According to r2SCAN molecular dynamics, the recoil ejection of Br from the surface of clean Mo(110) + 1.2 Br/nm² (single trajectory, topmost Br bonded to 3 Mo atoms of the slab and given 4.379 eV of kinetic energy along the outward normal, 0.84 nm² supercell, T = 0 K) has a magnetic moment within the Br's atomic spheres (at 16.61 fs) of 0.00 μB, a magnetic moment within the Br's atomic spheres (at 35.69 fs) of 0.00 μB, a magnetic moment within the Br's atomic spheres (at 54.23 fs) of 0.00 μB, a magnetic moment within the Br's atomic spheres (at 80.84 fs) of 0.00 μB, a magnetic moment within the Br's atomic spheres (at 113.35 fs) of 0.00 μB and a magnetic moment within the Br's atomic spheres (at 149.35 fs) of 0.00 μB.